{"formula": "Ti3Se2O4", "sg": "C2", "xc": "DFT (LDA)", "directionally averaged hole effective mass (harmonic mean) [m_e]": 1.470}
{"formula": "ReSSe", "sg": "R3m", "xc": "optB88-vdW", "lowest ω_opt(Γ) (< 0 if imaginary) [cm^-1]": 159.7}
{"formula": "nickel cobalt sulfide", "sg": "Fd-3m", "xc": "PET-OMat-S (machine-learned potential)", "V/N [Å3/atom]": 14.5}
{"formula": "lanthanum aluminate", "sg": "Imma", "case": "pressure: 8 GPa", "xc": "DFT-PBEsol", "remark": "doubtful", "directionally averaged hole effective mass (harmonic mean) [m_e]": 1.545}
{"formula": "CoPt2Ni", "sg": "P3m1", "xc": "DFT-PBEsol", "a [Å]": 2.664, "cell length c [Å]": 8.519, "calculated density [g/cm³]": 16.11, "avg. NN distance rNN [Å]": 2.507, "min. Pt–1NN distance [Å]": 2.596, "longest Pt–neighbour distance in the first coordination sphere [Å]": 2.896}
{"formula": "YScN2", "sg": "Cm", "xc": "PET-OMat-S (machine-learned potential)", "isotropic shear modulus μ (Hill approximation) [GPa]": 126.3, "E_Hill [GPa]": 303.3, "highest zone-center phonon frequency of the computed cell [cm^-1]": 594.0, "ΔE vs. C2/m order [meV atom⁻¹]": -3.211, "ν (Hill average)": 0.200, "polycrystalline P-wave velocity [km/s]": 8.123}
{"formula": "Mg2GeO2Te2", "sg": "Cm", "xc": "DFT-PBEsol", "mean density of states in a window of roughly ±0.4 eV centred on EF [states/eV per atom]": 0.099}
{"formula": "Zn4Te3Se", "sg": "Pm-3m", "xc": "DFT-PBEsol", "B0 [GPa]": 68}
{"formula": "SrSbSe2F", "case": "sheet", "xc": "DFT-PBEsol", "work function Φ [eV]": 4.83}
{"formula": "Nb2AsP", "sg": "Imm2", "xc": "vdW-DF-C09", "remark": "doubtful", "mean density of states in a window of roughly ±0.2 eV centred on EF [states/eV per atom]": 0.182, "Fermi velocity averaged over the Fermi surface [10⁵ m/s]": 3.045}
{"formula": "VPtTe4", "sg": "P2/m", "case": "-1.2% biaxial strain in the (001) plane", "xc": "DFT-PBEsol", "net magnetization [μB/atom]": 0.27}
{"formula": "CaCo4O8", "sg": "R-3m", "xc": "DFT-PBE", "a [Å]": 5.665, "cell length c [Å]": 16.44, "calculated density [g/cm³]": 4.402, "avg. NN distance rNN [Å]": 1.936}
{"formula": "SnGeO2", "sg": "P4/nmm", "xc": "rVV10", "a [Å]": 3.777, "cell length c [Å]": 9.486, "calculated density [g/cm³]": 5.481, "avg. NN distance rNN [Å]": 2.166}
{"formula": "Sn3C2Ge", "sg": "Pm", "xc": "DFT-PBEsol", "mean density of states in a window of roughly ±0.4 eV centred on EF [states/eV per atom]": 0.109}
{"formula": "Ag2TeO3", "sg": "C2/m", "case": "-3% uniaxial strain along [100], other dimensions held", "xc": "HSE06@PBE", "computed Eg (direct) [eV]": 2.384}
{"formula": "MoWO5", "sg": "I4mm", "xc": "DFT-PBE", "mean density of states in a window of roughly ±0.2 eV centred on EF [states/eV per atom]": 0.412}
{"formula": "MgCdIn4O8", "sg": "F-43m", "xc": "SevenNet-l3i5 (machine-learned potential)", "formation energy [eV per atom]": -1.66}
{"formula": "GeYSbS4", "sg": "I-4m2", "xc": "RPBE", "V/N [Å3/atom]": 24.7}
{"formula": "Sr2HfGeO6", "sg": "Fm-3m", "xc": "revPBE", "CBM effective mass [m_e]": 0.37}
{"formula": "Mn6Ga2CN", "sg": "P4/mmm", "case": "[001] axis strained by -2.25%, remaining dimensions unchanged", "xc": "DFT-PBE", "net magnetization [μB/atom]": 0.69}
{"formula": "SnGeSi4", "sg": "P3m1", "case": "uniaxial strain ε = +1.5% along [1-100]", "xc": "DFT-PBE", "lowest ω_opt(Γ) (< 0 if imaginary) [cm^-1]": 59.76}
{"formula": "Sn2GeSi3N8", "sg": "Pm", "case": "biaxial ε∥ = -1%, (010) plane", "xc": "DFT (LDA)", "computed band-gap energy [eV]": 2.06}
{"formula": "InAl2AsSb2", "sg": "Cm", "xc": "WC", "directionally averaged hole effective mass (harmonic mean) [m_e]": 0.121}
{"formula": "WVS4", "sg": "P-6m2", "case": "(0001) in-plane biaxial strain of -3%, no out-of-plane cell relaxation", "xc": "PBE+D3(BJ)", "mean density of states in a window of roughly ±0.2 eV centred on EF [states/eV per atom]": 0.378, "spin polarization ratio near the Fermi energy [%]": -17.11, "highest spin magnetic moment among all atomic sites [μ_B]": 0.484, "strain-induced change in total energy [meV atom⁻¹]": 27.53, "mean in-plane stress σ∥ (positive = tensile) [GPa]": -8.970}